Simulation summary

PBE run on Mg2CdCo3O6 (R3) (remark: not the ground state) finished: net magnetization = 0.75 μ_B/atom
PBEsol run on ordered In0.5Al0.5P0.5As0.5 (Pmm2), -3% equibiaxial strain in (001) finished: lowest ω_opt(Γ) (< 0 if imaginary) = 71.02 cm-1